With r2SCAN+U, we obtain for ZnNiRhO4 [Imma] an E_f of -1.3 eV atom⁻¹.

With r2SCAN+rVV10, we obtain for AlSn2Bi [Pmm2, #25] an E_f of 0.2 eV atom⁻¹.

Calculations on CaW4O12 [Im-3m] with r²SCAN yield an E_f of -2.5 eV atom⁻¹.

Calculations on TiCrAs [Pnma, #62] with r²SCAN yield an E_f of -0.7 eV atom⁻¹.

With r2SCAN+U, we obtain for K2Fe5Ge6O19(OH)3 [P3, #143] an E_f of -1.8 eV atom⁻¹.

Calculations on InNbWN4 [Pmma, #51] with r²SCAN yield an E_f of -0.4 eV atom⁻¹.

Calculations on Au2HfS3 [P-3m1, #164] with r2SCAN+rVV10 yield an E_f of -0.8 eV atom⁻¹.

With r²SCAN, we obtain for Fe9C2 [P321] an E_f of 0.2 eV atom⁻¹.